First-principles data

TbCoSi in P4/nmm
functional: DFT (r2SCAN)
reflectivity for light of wavelength 450 nm: 39 %
reflectivity for light of wavelength 550 nm: 48 %
reflectivity for light of wavelength 633 nm: 46 %
reflectivity for light of wavelength 650 nm: 46 %

Ca2IrGa2 in C2/c
functional: DFT (r2SCAN)
reflectivity for light of wavelength 450 nm: 43 %
reflectivity for light of wavelength 550 nm: 47 %
reflectivity for light of wavelength 633 nm: 53 %
reflectivity for light of wavelength 650 nm: 54 %

Cu2PtGa in F-43m
functional: DFT (r2SCAN)
reflectivity for light of wavelength 450 nm: 48 %
reflectivity for light of wavelength 550 nm: 60 %
reflectivity for light of wavelength 633 nm: 66 %
reflectivity for light of wavelength 650 nm: 73 %

Mg2Cu2Si in C2/c
functional: DFT (r2SCAN)
reflectivity for light of wavelength 450 nm: 65 %
reflectivity for light of wavelength 550 nm: 62 %
reflectivity for light of wavelength 633 nm: 62 %
reflectivity for light of wavelength 650 nm: 62 %

ScHf7 in Immm
functional: DFT (r2SCAN)
reflectivity for light of wavelength 450 nm: 54 %
reflectivity for light of wavelength 550 nm: 56 %
reflectivity for light of wavelength 633 nm: 58 %
reflectivity for light of wavelength 650 nm: 58 %

Ti2Rh5Ir in Amm2
functional: DFT (r2SCAN)
reflectivity for light of wavelength 450 nm: 68 %
reflectivity for light of wavelength 550 nm: 65 %
reflectivity for light of wavelength 633 nm: 61 %
reflectivity for light of wavelength 650 nm: 60 %

SrMgIrGe2 in I-4m2
functional: DFT (r2SCAN)
reflectivity for light of wavelength 450 nm: 45 %
reflectivity for light of wavelength 550 nm: 43 %
reflectivity for light of wavelength 633 nm: 39 %
reflectivity for light of wavelength 650 nm: 37 %

Ni6AuZn5 in P2/m
functional: DFT (r2SCAN)
reflectivity for light of wavelength 450 nm: 44 %
reflectivity for light of wavelength 550 nm: 56 %
reflectivity for light of wavelength 633 nm: 61 %
reflectivity for light of wavelength 650 nm: 62 %

Sr3Au2Sn7 in P2/m
functional: DFT (r2SCAN)
reflectivity for light of wavelength 450 nm: 54 %
reflectivity for light of wavelength 550 nm: 59 %
reflectivity for light of wavelength 633 nm: 63 %
reflectivity for light of wavelength 650 nm: 64 %

Y2PtGa10 in I4/mmm
functional: DFT (r2SCAN)
reflectivity for light of wavelength 450 nm: 62 %
reflectivity for light of wavelength 550 nm: 63 %
reflectivity for light of wavelength 633 nm: 63 %
reflectivity for light of wavelength 650 nm: 63 %

Ca8NiAu2 in C2/m
functional: DFT (r2SCAN)
reflectivity for light of wavelength 450 nm: 62 %
reflectivity for light of wavelength 550 nm: 65 %
reflectivity for light of wavelength 633 nm: 66 %
reflectivity for light of wavelength 650 nm: 66 %

L11 PtAg in R-3m
functional: DFT (r2SCAN)
reflectivity for light of wavelength 450 nm: 51 %
reflectivity for light of wavelength 550 nm: 59 %
reflectivity for light of wavelength 633 nm: 65 %
reflectivity for light of wavelength 650 nm: 66 %

Ti3Ta4Nb4 in C2/m
functional: DFT (r2SCAN)
reflectivity for light of wavelength 450 nm: 49 %
reflectivity for light of wavelength 550 nm: 46 %
reflectivity for light of wavelength 633 nm: 56 %
reflectivity for light of wavelength 650 nm: 60 %

Ti2Pd3In in P-3m1
functional: DFT (r2SCAN)
reflectivity for light of wavelength 450 nm: 41 %
reflectivity for light of wavelength 550 nm: 43 %
reflectivity for light of wavelength 633 nm: 46 %
reflectivity for light of wavelength 650 nm: 47 %

CoTe in P63/mmc
functional: DFT (r2SCAN)
reflectivity for light of wavelength 450 nm: 44 %
reflectivity for light of wavelength 550 nm: 48 %
reflectivity for light of wavelength 633 nm: 51 %
reflectivity for light of wavelength 650 nm: 51 %

CaIn5 in Cmmm
functional: DFT (r2SCAN)
reflectivity for light of wavelength 450 nm: 81 %
reflectivity for light of wavelength 550 nm: 81 %
reflectivity for light of wavelength 633 nm: 82 %
reflectivity for light of wavelength 650 nm: 82 %

MnBe2 in P63/mmc
functional: DFT (r2SCAN)
reflectivity for light of wavelength 450 nm: 50 %
reflectivity for light of wavelength 550 nm: 52 %
reflectivity for light of wavelength 633 nm: 54 %
reflectivity for light of wavelength 650 nm: 55 %

AcPdGa in P-6m2
functional: DFT (r2SCAN)
reflectivity for light of wavelength 450 nm: 41 %
reflectivity for light of wavelength 550 nm: 65 %
reflectivity for light of wavelength 633 nm: 70 %
reflectivity for light of wavelength 650 nm: 71 %

Y2MnCuC in P4/mmm
functional: DFT (r2SCAN)
reflectivity for light of wavelength 450 nm: 40 %
reflectivity for light of wavelength 550 nm: 45 %
reflectivity for light of wavelength 633 nm: 40 %
reflectivity for light of wavelength 650 nm: 42 %

HfNbMnFe in F-43m
functional: DFT (r2SCAN)
reflectivity for light of wavelength 450 nm: 61 %
reflectivity for light of wavelength 550 nm: 57 %
reflectivity for light of wavelength 633 nm: 57 %
reflectivity for light of wavelength 650 nm: 57 %

MgZr3N in Pmmm
functional: DFT (r2SCAN)
reflectivity for light of wavelength 450 nm: 52 %
reflectivity for light of wavelength 550 nm: 56 %
reflectivity for light of wavelength 633 nm: 58 %
reflectivity for light of wavelength 650 nm: 58 %

ZrPd3Au3 in P63/m
functional: DFT (r2SCAN)
reflectivity for light of wavelength 450 nm: 51 %
reflectivity for light of wavelength 550 nm: 57 %
reflectivity for light of wavelength 633 nm: 60 %
reflectivity for light of wavelength 650 nm: 61 %

Zr3IrGa5 in P-62m
functional: DFT (r2SCAN)
reflectivity for light of wavelength 450 nm: 50 %
reflectivity for light of wavelength 550 nm: 52 %
reflectivity for light of wavelength 633 nm: 52 %
reflectivity for light of wavelength 650 nm: 52 %

Sc2CoIn8 in P4/mmm
functional: DFT (r2SCAN)
reflectivity for light of wavelength 450 nm: 59 %
reflectivity for light of wavelength 550 nm: 64 %
reflectivity for light of wavelength 633 nm: 65 %
reflectivity for light of wavelength 650 nm: 65 %

shandite Co3InSnS2
functional: DFT (r2SCAN)
reflectivity for light of wavelength 450 nm: 41 %
reflectivity for light of wavelength 550 nm: 41 %
reflectivity for light of wavelength 633 nm: 43 %
reflectivity for light of wavelength 650 nm: 44 %

Hf3Cu6Ga5 in Immm
functional: DFT (r2SCAN)
reflectivity for light of wavelength 450 nm: 44 %
reflectivity for light of wavelength 550 nm: 50 %
reflectivity for light of wavelength 633 nm: 52 %
reflectivity for light of wavelength 650 nm: 52 %

Pd2TiSi in Cmcm
functional: DFT (r2SCAN)
reflectivity for light of wavelength 450 nm: 53 %
reflectivity for light of wavelength 550 nm: 57 %
reflectivity for light of wavelength 633 nm: 58 %
reflectivity for light of wavelength 650 nm: 58 %

Bi12GaO20 in I23
functional: DFT (r2SCAN)
reflectivity for light of wavelength 450 nm: 20 %
reflectivity for light of wavelength 550 nm: 18 %
reflectivity for light of wavelength 633 nm: 16 %
reflectivity for light of wavelength 650 nm: 16 %

La3CuO in Pnma
functional: DFT (r2SCAN)
reflectivity for light of wavelength 450 nm: 51 %
reflectivity for light of wavelength 550 nm: 64 %
reflectivity for light of wavelength 633 nm: 66 %
reflectivity for light of wavelength 650 nm: 66 %

Y2MgIr5B2 in P4/mbm
functional: DFT (r2SCAN)
reflectivity for light of wavelength 450 nm: 51 %
reflectivity for light of wavelength 550 nm: 53 %
reflectivity for light of wavelength 633 nm: 51 %
reflectivity for light of wavelength 650 nm: 52 %

MgCo4B4 in P42/nmc
functional: DFT (r2SCAN)
reflectivity for light of wavelength 450 nm: 57 %
reflectivity for light of wavelength 550 nm: 56 %
reflectivity for light of wavelength 633 nm: 58 %
reflectivity for light of wavelength 650 nm: 58 %

Sc4GaSnN in Cmcm
functional: DFT (r2SCAN)
reflectivity for light of wavelength 450 nm: 41 %
reflectivity for light of wavelength 550 nm: 43 %
reflectivity for light of wavelength 633 nm: 48 %
reflectivity for light of wavelength 650 nm: 49 %